Computed values

Compound  Space group  Theory  Result
GaNiY  Pnma  DFT-r2SCAN  bandwidth of hyperbolic dispersion 0.00 eV; chroma in the L*a*b* color space 7; L* value 77; colour coordinate a* 3; b* 7; minimum ħω_p over polarizations 2.86 eV
Hg3Y  P63/mmc  DFT-r2SCAN  bandwidth of hyperbolic dispersion 0.00 eV; chroma in the L*a*b* color space 6; L* value 84; colour coordinate a* 3; b* 5; minimum ħω_p over polarizations 5.11 eV
In2Sr3  I4/mmm  DFT-r2SCAN  bandwidth of hyperbolic dispersion 0.00 eV; chroma in the L*a*b* color space 9; L* value 81; colour coordinate a* 8; b* 5; minimum ħω_p over polarizations 3.29 eV
Hf4CNCl4  P2/m  r2SCAN+rVV10  bandwidth of hyperbolic dispersion 1.11 eV; chroma in the L*a*b* color space 12; L* value 73; colour coordinate a* 5; b* 11; minimum ħω_p over polarizations 0.46 eV
KPt4Ga4  I422  DFT-r2SCAN  bandwidth of hyperbolic dispersion 0.00 eV; chroma in the L*a*b* color space 7; L* value 73; colour coordinate a* 1; b* 7; minimum ħω_p over polarizations 4.27 eV
VWP2  P63/mmc  DFT-r2SCAN  bandwidth of hyperbolic dispersion 0.00 eV; chroma in the L*a*b* color space 6; L* value 74; colour coordinate a* 0.00; b* 6; minimum ħω_p over polarizations 3.70 eV
anti-CdI2-type Ta2C  -  r2SCAN+rVV10  bandwidth of hyperbolic dispersion 0.00 eV; L* value 76; minimum ħω_p over polarizations 3.75 eV; plasmonic figure of merit −ε′/ε″ at 633 nm 0.00
BeY2LuB5  Amm2  DFT-r2SCAN  bandwidth of hyperbolic dispersion 0.00 eV; chroma in the L*a*b* color space 14; L* value 72; colour coordinate a* -4; b* 13; minimum ħω_p over polarizations 4.37 eV
PtMg2Ge  P63/mmc  DFT-r2SCAN  bandwidth of hyperbolic dispersion 0.00 eV; chroma in the L*a*b* color space 3; L* value 78; colour coordinate a* -1; b* 2; minimum ħω_p over polarizations 2.21 eV
BaCuGa3  I4mm  r2SCAN+rVV10  bandwidth of hyperbolic dispersion 0.00 eV; chroma in the L*a*b* color space 5; L* value 79; colour coordinate a* 2; b* 5; minimum ħω_p over polarizations 4.54 eV
InSr2N  Cmcm  r2SCAN+rVV10  bandwidth of hyperbolic dispersion 0.99 eV; chroma in the L*a*b* color space 8; L* value 68; colour coordinate a* 5; b* -7; minimum ħω_p over polarizations 0.80 eV
Pd6SiP  Amm2  DFT-r2SCAN  bandwidth of hyperbolic dispersion 0.00 eV; chroma in the L*a*b* color space 6; L* value 79; colour coordinate a* 0.00; b* 6; minimum ħω_p over polarizations 3.62 eV
WTaB3  Cmcm  DFT-r2SCAN  bandwidth of hyperbolic dispersion 0.00 eV; chroma in the L*a*b* color space 8; L* value 86; colour coordinate a* -2; b* 8; minimum ħω_p over polarizations 3.88 eV
NiBaGe  Pnma  DFT-r2SCAN  bandwidth of hyperbolic dispersion 0.00 eV; chroma in the L*a*b* color space 7; L* value 71; colour coordinate a* 0.00; b* 7; minimum ħω_p over polarizations 1.34 eV
Cu15Si4-type Li15Ge4  -  DFT-r2SCAN  bandwidth of hyperbolic dispersion 0.00 eV; chroma in the L*a*b* color space 7; L* value 71; colour coordinate a* -6; b* 3; minimum ħω_p over polarizations 1.69 eV
ScAl3B8  P6/mmm  DFT-r2SCAN  bandwidth of hyperbolic dispersion 0.00 eV; chroma in the L*a*b* color space 17; L* value 74; colour coordinate a* 7; b* 16; minimum ħω_p over polarizations 5.77 eV
SrPt2Al2  P4/nmm  DFT-r2SCAN  bandwidth of hyperbolic dispersion 0.00 eV; chroma in the L*a*b* color space 8; L* value 85; colour coordinate a* -2; b* 8; minimum ħω_p over polarizations 3.54 eV
Al2MgSr  Cmcm  DFT-r2SCAN  bandwidth of hyperbolic dispersion 0.00 eV; chroma in the L*a*b* color space 5; L* value 78; colour coordinate a* 5; b* 0.00; minimum ħω_p over polarizations 3.04 eV
SnPtMg  P63mc  DFT-r2SCAN  bandwidth of hyperbolic dispersion 0.00 eV; chroma in the L*a*b* color space 3; L* value 75; colour coordinate a* 1; b* 3; minimum ħω_p over polarizations 6.49 eV
AcPbTe  I4/mmm  DFT-r2SCAN  bandwidth of hyperbolic dispersion 1.01 eV; chroma in the L*a*b* color space 9; L* value 62; colour coordinate a* 9; b* 0.00; minimum ħω_p over polarizations 1.00 eV
Pd2GeTe6  P-3m1  DFT-r2SCAN  bandwidth of hyperbolic dispersion 0.00 eV; chroma in the L*a*b* color space 3; L* value 91; colour coordinate a* -1; b* 3; minimum ħω_p over polarizations 4.00 eV
CaBe2Ge2-type Pd2SrSb2  -  DFT-r2SCAN  bandwidth of hyperbolic dispersion 0.00 eV; chroma in the L*a*b* color space 36; L* value 76; colour coordinate a* 3; b* 36; minimum ħω_p over polarizations 2.57 eV
Lu2SbCl2  P-3m1  r2SCAN+rVV10  bandwidth of hyperbolic dispersion 0.97 eV; chroma in the L*a*b* color space 9; L* value 55; colour coordinate a* -1; b* 9; minimum ħω_p over polarizations 0.78 eV
Bi4BaSb3  Pm-3m  DFT-r2SCAN  bandwidth of hyperbolic dispersion 0.00 eV; minimum ħω_p over polarizations 4.74 eV; reflectance difference between polarizations at 633 nm 0 points